## titanium aluminide (TiAl) [P4/mmm], randomly distributed C interstitials, c = 5.9/100 per lattice site
DFT-PBEsol results
typical nearest-neighbor distance d(C–C): 3.15 Å
typical separation of C from its nearest Al neighbour: 2.02 Å
typical separation of C from its nearest Ti neighbour: 2.06 Å
typical nearest-neighbor distance d(Al–Al): 2.80 Å
typical separation of Al from its nearest Ti neighbour: 2.80 Å
typical nearest-neighbor distance d(Ti–Ti): 2.79 Å

## Ti60C15N25 (amorphous), generated by melt quenching
DFT-PBEsol results
remark: some light atoms bonded to each other; not fully relaxed; a learned potential made the glass
typical d_NN(C–C): 3.06 Å
typical C-to-nearest-N distance: 2.83 Å
typical C-to-nearest-Ti distance: 2.07 Å
typical d_NN(N–N): 2.80 Å
typical N-to-nearest-Ti distance: 1.98 Å
typical d_NN(Ti–Ti): 2.69 Å

## Ti45Si30C25 (amorphous), generated by melt quenching
DFT-PBEsol results
remark: some light atoms bonded to each other; a learned potential made the glass
typical d_NN(C–C): 2.80 Å
typical C-to-nearest-Si distance: 1.99 Å
typical C-to-nearest-Ti distance: 2.06 Å
typical d_NN(Si–Si): 2.45 Å
typical Si-to-nearest-Ti distance: 2.54 Å
typical d_NN(Ti–Ti): 2.83 Å

## Ta36Al54C10 (amorphous), generated by melt quenching
DFT-PBEsol results
remark: a learned potential made the glass
typical d_NN(C–C): 3.14 Å
typical C-to-nearest-Ta distance: 2.11 Å
typical C-to-nearest-Al distance: 2.12 Å
typical d_NN(Ta–Ta): 2.86 Å
typical Ta-to-nearest-Al distance: 2.70 Å
typical d_NN(Al–Al): 2.61 Å